Calculated properties

| crystal | case | method | remark | Arrhenius activation energy of the reaction from the adsorbed state (250 °C) [eV] | log10 of the rate constant of the reaction from the adsorbed state in s⁻¹ (250 °C) | log10 of the reverse rate constant in s⁻¹ (250 °C) | log10 of the forward rate per site in s⁻¹, ignoring the reverse reaction (250 °C) |
|---|---|---|---|---|---|---|---|
| model SiOCH: methylated a-SiO2, 2.8 Si-CH3 nm⁻², 1.4 OH nm⁻² | reaction [C3H8Si]H* + RuO4 → [C3H8Si]ORuO2(OH)* at a full inhibitor layer of (dimethylamino)trimethylsilane (bound by SiMe3(NMe2) + H* → SiC3H9* + C2H7N; 0.7 per nm²), A = 1.45 nm², P = 10 Pa | transition-state theory on ωB97M-V//r2SCAN+rVV10 | not checked against measurements; an unconfirmed saddle; its electronic state is in doubt; one patch of a glass that a learned potential made; the slab may have a lower form; with estimated vibrations | 1.23 | -0.2 | -12.6 | -6.8 |